orthorhombic aluminium phosphide (space group Pbam) was studied in r2SCAN, where its magnetic moment equals 0.0 μB per atom.
Within r2SCAN, rhombohedral LiInTi2O6 (space group R32) is found to have a magnetic moment of 0.0 μB per atom.